Calculated properties

compound & space group & case & theory & remark & result \\
\hline
the reaction SiF3CH3* → CH3* + SiF3* on Pt(111) & - & - & optB88-vdW//rev-vdW-DF2 & the same calculation in rev-vdW-DF2 missed its lab check & activation energy from the adsorbed reactant 1.30 eV; E$_{TS}$ relative to the gas-phase reactant 0.89 eV \\
monoclinic zirconium oxide & P2$_1$/c & niobium-silicon pair (Nb$_\text{Zr}$–Si$_\text{Zr}$), most favourable atomic arrangement for each defect charge & HSE06 hybrid DFT & the supercell may bias an open shell's anisotropy; its two charges lie on unlike sites or axes; not checked against measurements & ε(0/-1) − E$_{VBM}$ at ΔV/V = -1.5% (hydrostatic) 4.536 eV; ε(0/-1) − E$_{VBM}$ at ΔV/V = +1.5% (hydrostatic) 4.433 eV; ε(0/-1) − E$_{VBM}$ at -2% biaxial (001) strain 4.701 eV; ε(0/-1) − E$_{VBM}$ at +2% biaxial (001) strain 4.302 eV; Fermi level above E$_V$ at which the stable charge state changes between 0 and -1, at -1% strain under uniaxial stress along [100] 4.511 eV; Fermi level above E$_V$ at which the stable charge state changes between 0 and -1, at +1% strain under uniaxial stress along [100] 4.440 eV \\
amorphous In-Zn oxide (In:Zn = 5:1) & - & In atom (with a share of the trapped electrons; neighbours O at 2.11, 2.16, 2.34 and 2.53 Å; nearest metal In at 3.01 Å; 1.76 Å from the defect) at an O vacancy (charge 0; the missing O was bonded to 3 In; nearest metals In at 1.8 Å, In at 1.9 Å, In at 2.4 Å, Zn at 3.0 Å and In at 3.8 Å) & HSE06 on r²SCAN geometries & such values missed their lab check, which had only other elements; a learned potential made the glass; the sign means little, as η is near 1 & ¹¹⁵In quadrupole coupling C_Q (eQV_zz/h) -314 MHz; η (EFG) 0.89 \\
O vacancy in the near-interface region of SiO$_2$ on strained Si$_{0.75}$Ge$_{0.25}$(001) (matched to Si) & - & at a depth of 5.6 Å in amorphous SiO$_2$ from interface 1, 2-fold coordinated by Si & HISS & one site in one model; shallow levels aren't counted & charge state stable throughout the band gap of Si$_{0.75}$Ge$_{0.25}$ 0.00 e \\
Ga-Zn-O in the amorphous phase (Ga:Zn at. ratio 1:5) & - & Zn atom (with a share of the trapped electrons; neighbours O at 1.96, 1.97 and 2.04 Å; nearest metal Zn at 2.51 Å; 1.63 Å from the defect) at an O vacancy (charge 0; the missing O was bonded to 1 Ga and 3 Zn; nearest metals Zn at 1.5 Å, Zn at 1.6 Å, Zn at 1.6 Å, Ga at 2.6 Å and Zn at 3.2 Å) & HSE06 on r²SCAN geometries & such values missed their lab check; a learned potential made the glass; the sign means little, as η is near 1 & ⁶⁷Zn quadrupole coupling constant (C_Q) 14.0 MHz; η (EFG) 0.89 \\
ScF3(100) at its fivefold site & - & ligand transfer F* + BBr3 → Br* + BFBr2, which hands Br to a top Sc atom (originally bonded to 5 F), 1.62 nm² cell & HSE06-D3(BJ)//r²SCAN+rVV10 & r2SCAN+rVV10 missed its lab check on barriers; a higher saddle may lie on the way; a lower path may exist; the saddle covers only a later part of the step; the saddle covers only part of the step & E$_a$,rev (from the adsorbed products) 0.96 eV \\
the reaction (CH3)3CNH2* → CH3C(CH2)(CH3)NH2* + H* on Rh(111) precovered with 9.9 F per nm² & - & 1.01 nm² cell & optB88-vdW//rev-vdW-DF2 & the same calculation in rev-vdW-DF2 missed its lab check on clean surfaces' barriers & activation energy from the adsorbed reactant 0.70 eV; change in transition-state energy from the clean surface, with both energies relative to the gas -1.07 eV \\
GaN (gallium mononitride) & - & indium-magnesium pair (In$_\text{Ga}$–Mg$_\text{Ga}$), charge 0, spin 1/2, about C1 symmetry, nucleus: Ga with 4 N at 1.91 to 1.96 Å, 1.91 Å from the atom with the most spin, the 2nd highest in isotropic coupling's size of 3 such & HSE06 hybrid DFT & may not be the lowest state of this charge; the cell is far too small for this state; sensitive to the k-mesh; the isotropic part lacks core polarization & ⁶⁹Ga isotropic hyperfine coupling -38.3 MHz; axial hyperfine coupling constant b of ⁶⁹Ga (with A∥ = a + 2b) 1.00 MHz \\
Ga vacancy near the interface between Al$_2$SiO$_5$ and GaN(0001) & - & depth 3.5 Å in the GaN, Ga-polar (0001) face against Al$_2$SiO$_5$, interface 1 & r2SCAN meta-GGA & one site in one model; shallow levels aren't counted; the defect moves or rebonds away from this site; includes a wider rearrangement of the stack & stable defect charge at E$_F$ − E$_V$ = 0, with E$_V$ that of GaN 4 e; q (E$_F$ at GaN CBM) -3 e \\
H atom transfer from adsorbed AlH$_2$Cl to the Al-terminated Ni$_2$Al$_3$(10-11) surface, leaving AlHCl* & - & - & r²SCAN+rVV10//rev-vdW-DF2 & the same calculation in rev-vdW-DF2 missed its lab check & activation energy from the adsorbed reactant 0.38 eV; E$_{TS}$ relative to the gas-phase reactant -2.10 eV \\
ordered Hf$_{0.5}$Zr$_{0.5}$O$_2$ & P2$_1$ & nitrogen at an interstitial site, alloy with an ordered atomic arrangement & r²SCAN with HSE06 band edges & a lower state may be missing & relaxation energy for electron capture in charge state 0 1.53 eV \\
β-Si$_3$N$_4$(0001) (6.0 OH/nm², 6.0 NH/nm²) & - & N atom (in C11H24HfN3; bonded to 2 C and Hf; N-C 1.45 Å, N-Hf 2.12 Å) of reacted HfCp(NMe2)3 (turned into C11H24HfN3 (with H from the slab, on O)), 0.67 nm⁻² coverage & HSE06 ΔSCF on r²SCAN+rVV10 geometries & its lab check passed, but had no case like this; the surface is metastable, as it has a lower form; other products may be lower & BE(N 1s) relative to E$_{vac}$ of the surface prior to adsorption (single-line experimental calibration) 402.53 eV; binding energy offset of the nitrogen 1s photoemission peak from the substrate's own peak -0.38 eV \\
In-Ga-O in the amorphous phase (In:Ga at. ratio 3:1) & - & O atom (bonded to 2 In and 1 Ga; 3.35 Å from the defect) at an O vacancy (charge 0; the missing O was bonded to 3 In and 1 Ga; nearest metals In at 1.7 Å, In at 2.0 Å, Ga at 2.4 Å, In at 2.7 Å and In at 3.6 Å) & LAK on r²SCAN geometries & such values missed their lab check; a learned potential made the glass & electric quadrupole coupling constant C_Q of the O-17 nucleus 4.32 MHz \\
AlN (aluminium nitride) & - & hafnium-zirconium pair (Hf$_\text{Al}$–Zr$_\text{Al}$), charge 0, spin 1, about Cs symmetry, nucleus: Al with 4 N at 1.82 to 1.90 Å, 3.22 Å from the atom with the most spin, mean of 2 alike & PBEsol on HSE06 geometries & the ground state is unsure; the isotropic part lacks core polarization & isotropic hyperfine parameter a for ²⁷Al 14.9 MHz; axial part b of the aluminum-27 hyperfine interaction (A∥ = A$_{iso}$ + 2b) 0.94 MHz \\
first transition state of Sc-N bond breaking in the aqueous etching of ScN by HCl (modeled with the Sc(OH)$_2$(H$_2$O)-NHSc(OH)$_2$(H$_2$O) cluster) & - & 3 further explicit waters, etchant at 1 mol/L, its parts already together, a path on which the metal first binds the new group; at this point: Sc-Cl forms & ωB97M-V/SMD//B3LYP-D4 & - & Wiberg bond index of the forming Sc–Cl bond 0.21 \\
GaP (gallium monophosphide) & - & native phosphorus interstitial, μ$_{tot}$(q = +1) = 0 μB, μ$_{tot}$(q = 0) = 1 μB, q = +1 in a metastable atomic configuration & DD-r²SCAN + one-dimensional multiphonon theory with HSE06 coupling & such values missed their lab check badly, and real capture can be far faster & direct non-radiative multiphonon capture cross-section for holes at 300 K, defect initially in charge state 0 5e-16 cm² \\